[r2SCAN meta-GGA] an As dangling bond (backed by one Al, one Ga and one In) near the interface of Al2O3 on As-terminated In0.5Ga0.5As(001), 1.1 Å into the In0.5Ga0.5As from interface 1, the upper As-terminated (001) face of In0.5Ga0.5As against Al2O3, total charge 0, reaction: As-H + H′2 → As-H′ + HH′ (remark: one path at one site in one model; an end point may not be fully relaxed; more than one step, with one saddle converged; the path dips below its end; not checked against measurements): E_TS − E_FS = 0.72 eV
[rev-vdW-DF2//r²SCAN+rVV10] Si(111), with one Cl on each top Si atom, etch step (*Si)2SiCl2 → the surface without it + SiCl2(g) (SiCl2 leaving; once the site has reacted with 1 Cl2), 1.15 nm² cell (remark: r2SCAN+rVV10 missed its lab check on barriers; a structure isn't fully relaxed; an adsorbed atom starts beneath the surface; includes the strain of a crowded layer; its electronic state is in doubt; other bonds change too): reverse barrier height referenced to the adsorbed products = 0.75 eV
[r²SCAN+rVV10] AlN(10-10), otherwise clean, reaction Al(CH3)2* + H* → AlCH3* + CH4(g) (elimination from an adsorbed fragment; the group's CH3 leaves with the other site's H) at two bonded surface atoms (Al-H and N-Al(CH3)2), simulation box cross-sectional area: 1.23 nm2 (remark: not checked against measurements; a higher saddle may lie on the way; the forward barrier counts from a state in which a bond has already changed; the saddle covers only a later part of the step; the saddle covers only part of the step; the surface rearranged as it relaxed): reverse activation barrier E_a,r with respect to the adsorbed products = 0.81 eV
[RPBE//r²SCAN+rVV10] m-HfO2(-111) surface with mixed hydroxylation, 2.3 bridging and 2.3 terminal OH per nm², reaction O-GaEt2* + H2O → O-GaEt(OH)* + C2H6 (co-reactant's ligand exchange; following O-H* + GaEt3 → O-GaEt2* + C2H6; the grafted Ga is bonded to one O and one OH of the surface), slab model with a 1.31 nm² lateral cell (remark: r2SCAN+rVV10 missed its lab check on barriers; a higher saddle may lie on the way; the barrier may be largely the molecule's release from another site; the saddle covers only a later part of the step; the saddle covers only part of the step): E_b,rev referenced to the adsorbed products = 1.86 eV